Computed values

Q: What does r2SCAN on r2SCAN+rVV10 geometries give for a C atom (bonded to H and 2 C; one of 5 alike) of intact adsorbed benzaldehyde on dried non-crystalline SiO2 with strained, surface-exposed Si and free OH at an areal density of 1.4 nm⁻² (areal coverage of 0.69 per square nanometer) (remark: one small patch, and a learned potential made the glass; the surface is metastable, as it has a lower form; at best metastable, as a reacted form is lower)?
A: The Bader charge of C (ground state) is -0.01 e and the range of the initial-state C 1s shifts over the like atoms (highest less lowest) is 0.31 eV.